Simulation summary

## hexagonal MgAu2Ga in P63/mmc, hexagonal, (0001) surface plane, terminated by half a layer of Mg, with Au beneath
DFT (r2SCAN) results
displacement of surface magnesium atoms away from the middle of the slab: -0.27 angstrom

## monoclinic KBiO2 in C2/c, monoclinic, (11-1) surface plane, K-terminated, with O beneath
DFT (r2SCAN) results
displacement of surface potassium atoms away from the middle of the slab: -0.13 angstrom

## fergusonite LuTaO4 in C2/c, monoclinic, (11-1) surface plane, O-terminated, with Lu beneath
DFT (r2SCAN) results
displacement of surface oxygen atoms away from the middle of the slab: -0.05 angstrom

## BaTe in Pm-3m, (321) surface, ending in BaTe over BaTe
r²SCAN+rVV10 results
displacement of surface tellurium atoms away from the middle of the slab: 0.09 angstrom
displacement of surface barium atoms away from the middle of the slab: -0.10 angstrom

## orthorhombic CaIr2O6 in Pnma, orthorhombic, (100) surface plane, terminated by 2 O, with O beneath
DFT (r2SCAN) results
displacement of surface oxygen atoms away from the middle of the slab: 0.91 angstrom

## orthorhombic WPt2 in Immm, orthorhombic, (110) surface plane, WPt2-terminated, with WPt2 beneath
DFT (r2SCAN) results
displacement of surface tungsten atoms away from the middle of the slab: -0.11 angstrom
displacement of surface platinum atoms away from the middle of the slab: 0.01 angstrom

## rhombohedral PtGaO2 in R-3m, rhombohedral, (10-11) surface plane, terminated by half a layer of Ga, with O beneath
DFT (r2SCAN) results
displacement of surface gallium atoms away from the middle of the slab: -0.08 angstrom

## monoclinic AuPO4 in C2/c, monoclinic, (001) surface plane, terminated by half a layer of Au, with O beneath
DFT (r2SCAN) results
displacement of surface gold atoms away from the middle of the slab: -0.47 angstrom

## hexagonal Mg9Si5 in P63/m, hexagonal, (11-23) surface plane, Si-terminated, with Mg2Si3, Si and Mg beneath
DFT (r2SCAN) results
displacement of surface silicon atoms away from the middle of the slab: -0.36 angstrom

## tetragonal Fe2As in P4/nmm, tetragonal, (101) surface plane, Fe-terminated, with Fe and As beneath
DFT (r2SCAN) results
displacement of surface iron atoms away from the middle of the slab: -1.94 angstrom

## chalcopyrite AgAlTe2, (110) surface plane, Te-terminated, with AgAl beneath
r²SCAN+rVV10 results
displacement of surface tellurium atoms away from the middle of the slab: 0.48 angstrom

## monoclinic Sn3WO6 in C2/c, monoclinic, (100) surface plane, terminated by 0.5 Sn (out of Sn2O), with half a layer of O, half a layer of O, O, Sn1.5O (out of Sn2O) and SnW beneath
r²SCAN+rVV10 results
displacement of surface tin atoms away from the middle of the slab: -0.18 angstrom

## Ba3Si6O12N2 in P-3, (0001) surface, ending in half a plane of Ba over Ba and 3 O
DFT (r2SCAN) results
displacement of surface barium atoms away from the middle of the slab: -0.64 angstrom

## BiMnGeO5 in C2/c, (100) surface, ending in O over O and BiMnGeO
r²SCAN+U results
displacement of surface oxygen atoms away from the middle of the slab: -0.23 angstrom

## trigonal BaRhRuO6 in P312, trigonal, (0001) surface plane, terminated by half a layer of Ba, with 3 O beneath
DFT (r2SCAN) results
displacement of surface barium atoms away from the middle of the slab: -0.47 angstrom

## orthorhombic La3In5 in Cmcm, orthorhombic, (110) surface plane, In-terminated, with In and 2 La beneath
DFT (r2SCAN) results
displacement of surface indium atoms away from the middle of the slab: -0.09 angstrom